First-principles data

Crystal; Method; Remark; Barrier height from the adsorbed reactant to the transition state [eV]
the reaction CH3* → CH2* + H* on Si-terminated TiSi(210) (axes b < c < a); optB88-vdW//rev-vdW-DF2; the same calculation in rev-vdW-DF2 missed its lab check; 0.91
CH₃C(O)₂CHC(CH₃)O* fragmentation step giving CH₃C(CH)O* + CH₃C(O)O* on an Ir(111) slab; optB88-vdW//rev-vdW-DF2; the same calculation in rev-vdW-DF2 missed its lab check; 0.15
surface reaction BCl(ads) → B(ads) + Cl(ads) on Rh(211); r2SCAN+rVV10//rev-vdW-DF2; "the same calculation in rev-vdW-DF2 missed its lab check; the slab's lower magnetic state isn't used"; 0.22
elementary step CH₃CHCH* + * → CH₂CHCH* + H* on RuAl(100) with Al termination; optB88-vdW//rev-vdW-DF2; the same calculation in rev-vdW-DF2 missed its lab check; 1.46
CH₃N(CH₂)CH₃* dissociation to CH₃N(CH₂)CH₂* + H* at the (110) surface of molybdenum; rev-vdW-DF2; this method missed its lab check; 0.63
the reaction Mo(CH3NCH2)(N(CH3)2)* → Mo(N(CH3)2)* + CH3NCH2* on Si-terminated tetragonal MoSi2(112); optB88-vdW//rev-vdW-DF2; the same calculation in rev-vdW-DF2 missed its lab check; 1.24
reaction AlH(MeCp)* → Al(MeCp)* + H* on Al/Sc-terminated Al3Sc(111); optB88-vdW//rev-vdW-DF2; the same calculation in rev-vdW-DF2 missed its lab check; 0.25
CH₃CH₂CH₂(a) → CH₃CHCH₂(a) + H(a) step on the C49-TiSi₂(021) slab terminated by Si (bulk cell with a < c < b); optB88-vdW//rev-vdW-DF2; the same calculation in rev-vdW-DF2 missed its lab check; 1.54